Compound, Space group, Functional, Formation enthalpy [eV per atom]
Zr3Rh2IrBi3, "Imm2, No. 44", r2SCAN+rVV10, -0.82
LiNdS2, "C2/m, No. 12", r2SCAN, -2.02